Simulation summary

With r2SCAN, we obtain for a Zn atom (bonded to 4 O; 2.72 Å from the defect) at an O vacancy holding one H (charge -1; as H on metal; the missing O was bonded to 1 In, 1 Ga and 1 Zn; nearest metals Zn at 1.5 Å, Ga at 1.9 Å, In at 2.2 Å, Zn at 2.7 Å and In at 3.1 Å) in amorphous InGaZnO4 with a low mass density of 5.24 g cm⁻³ (remark: not checked against measurements; a learned potential made the glass; metals trap two of the electrons, and in HSE06 such forms are almost never as stable as charge +1; without the cell's charged background, about 0.2 eV higher per unit of positive charge; with the core hole its sign may differ) an initial-state Zn 1s binding-energy shift (relative to its element's mean in the defect-free film) of -0.14 eV and an initial-state Zn 1s binding-energy shift (relative to the same atom without the defect) of -0.19 eV.